Calculated properties

With GGA-PBEsol, we obtain for oxygen at an interstitial site adjacent to a vacancy on the aluminum sublattice (O_i–V_Al) in tetragonal niobium trialuminide (Al3Nb) [I4/mmm, #139] (Al vacancy at Wyckoff 2b, D0_22 structure) (remark: not checked against measurements) a formation energy above that of the most favorable O site, at the Al-rich extreme where the formation energy of a native defect falls to zero of 3.86 eV, a formation energy above that of the most favorable O site, at the Nb-rich extreme where the formation energy of a native defect falls to zero of 1.00 eV and an E_f − E_f,min for O sites at mid-range chemical potentials of 1.82 eV.
With GGA-PBEsol, we obtain for interstitial O next to a vacancy of Al in Pd2Al3 [P-3m1] (vacancy on the 2d Al site) (remark: not checked against measurements; a lower pair with a displaced host atom isn't counted; only metastable, as the same atoms are lower as a pair) a formation energy above that of the most favorable O site, at the Pd-rich extreme where the formation energy of a native defect falls to zero of 2.12 eV, a formation energy above that of the most favorable O site, at the Al-rich extreme where the formation energy of a native defect falls to zero of 3.22 eV and an E_f − E_f,min for O sites at mid-range chemical potentials of 2.46 eV.